{"formula": "bare Cu(111) versus amorphous Si2N2O with 1.7 NH2, 3.4 OH and 3.4 NH per nm²", "case": "initial uptake of methoxo(methyl)bis(methylcyclopentadienyl)hafnium with no inhibitor, precursor gas at 10 Pa", "xc": "transition-state theory on rev-vdW-DF2//r²SCAN+rVV10 (no better than guessing on published processes)", "remark": "this method missed its lab check on sticking probabilities; first steps on ideal surfaces, not a film's selectivity; one patch of a glass that a learned potential made; the limits are for a further step that takes 1 s or no time; the slab has a lower form; this approach missed its lab check on selectivity; uptake on Cu(111) may be too high", "log10 uptake-rate ratio, Cu(111) over Si2N2O, at 150 °C (lower bound)": -7.7, "log10 uptake-rate ratio, Cu(111) over Si2N2O, at 250 °C (lower bound)": -6.1, "log10 uptake-rate ratio, Cu(111) over Si2N2O, at 350 °C (lower bound)": -5.0, "upper limit of the common logarithm of the uptake rate on Cu(111) divided by that on Si2N2O, 150 °C": 0.6, "upper limit of the common logarithm of the uptake rate on Cu(111) divided by that on Si2N2O, 250 °C": 0.6, "upper limit of the common logarithm of the uptake rate on Cu(111) divided by that on Si2N2O, 350 °C": 0.6}